Computed values

Q: What does DFT (r2SCAN) give for BaZn2AlSi (I4mm)?
A: The field gradient Vzz (Ba) is 4.06 ×10²¹ V/m², the field gradient's asymmetry (Ba) is 0.00, the quadrupole coupling size (Ba) is 23.2 MHz, the highest NQR line (Ba) is 11.6 MHz, the field gradient Vzz (Zn) is -3.71 ×10²¹ V/m² and the field gradient's asymmetry (Zn) is 0.31.

Q: What does DFT (r2SCAN) give for Y3Mn4Ge4 (Immm)?
A: The shear modulus is 65.7 GPa, the Young's modulus is 157 GPa, the Poisson ratio is 0.20, the density is 6.19 g/cm³, the hydrostatic bulk modulus is 86.7 GPa and the universal anisotropy index is 0.22.